Computed values

When Ba<sub>2</sub>O<sub>8</sub>Sn<sub>3</sub> in C2/m, No. 12 is calculated with AM05 (remark: doubtful: it includes the strain energy of another functional's geometry), the heat of formation is -2.06 eV/atom.